amorphous InGaZnO4 (cooled at 270 K/ps), O atom (bonded to 1 Ga and 3 Zn; 2.67 Å from the defect) at interstitial H (charge +1; as a hydroxyl; nearest metals Zn at 2.5 Å, Zn at 2.5 Å, In at 2.7 Å, Ga at 3.0 Å and Ga at 3.0 Å)
functional: r2SCAN
remark: such values missed their lab check; a learned potential made the glass
C_Q (e²qQ/h) of ¹⁷O: -1.61 MHz
η_Q: 0.30